| Formula | Symmetry | Theory | Formation energy [eV/atom] | experimental value |
|---|---|---|---|---|
| BeSe<sub>2</sub>O<sub>5</sub> | C2/c, #15 | r2SCAN+rVV10 | -1.29 | - |
| LaSi | Cmcm, #63 | r²SCAN | -0.81 | LaSi (Pnma): formation enthalpy = -130 kJ/mol (298 K) |
| NaCoP | P4/nmm, #129 | r²SCAN | -0.49 | - |
| V<sub>2</sub>WRuP<sub>4</sub> | P2<sub>1</sub>, #4 | r²SCAN | -0.67 | - |
| CsPO<sub>2</sub>F<sub>2</sub> | I4<sub>1</sub>md, #109 | r2SCAN+rVV10 | -2.73 | - |
| VOs<sub>2</sub> | Pnma, #62 | r²SCAN | -0.09 | - |
| LuPdAl | Pnma | r²SCAN | -0.92 | - |
| melilite-type K<sub>2</sub>CoV<sub>2</sub>O<sub>7</sub> | - | r2SCAN+U | -2.26 | - |